L12-ordered CrPt3, As incorporated on the Cr sublattice, 1 out of 8 by r2SCAN -> cell parameter a 3.906 Å, average of the 12 shortest interatomic distances from the doping site 2.786 Å, relative change in mean atomic volume 0.938 %
Mg6RhBi2 intermetallic (P-62m), (10-10) face, 14.0 Å thick film by r2SCAN -> electronic density of states near the Fermi level (within about 0.2 eV) 0.198 states/eV per atom